DFT results

## SrMg2Ag4, (100) film, about 11 Å thick (on the ordered crystal's own axes), with Au for the outermost Ag
DFT (LDA) results
work function Φ: 4.06 eV

## TiPt4, (001) film, about 14 Å thick (on the ordered crystal's own axes), with Au for the outermost Pt
HISS+SOC results
calculated energy band gap: 0.00 eV